r2SCAN predicts that PdGe3P2 (space group P1) has a volume of 18.7 Å³/atom.
HSE12 predicts that Pt3Al2 (space group No. 194) has a density of states within about 0.4 eV of the Fermi level of 0.157 states/eV per atom.
vdW-DF3-opt2 predicts that the (11-20) surface of ordered Sc0.25In0.5Al0.25N (space group No. 160) (4.7 Å thick film) has a work function of 4.64 eV.
r2SCAN gives Ta8VMo (space group No. 8) a calculated band gap of 0.00 eV.